amorphous InGaZnO4 with 6.9 OH per nm², O atom (bonded to C and Al, and to Ga of the surface) of intact adsorbed AlMe2(OiPr), coverage 0.86 per nm² by PBEsol ΔSCF on r2SCAN+rVV10 geometries (remark: not checked against measurements; one small patch, and a learned potential made the glass; the surface is metastable, as it has a lower form; a bond of the surface opens) => core-level O 1s binding-energy shift (relative to O bonded to C and Al in gaseous AlMe2(OiPr)) -0.07 eV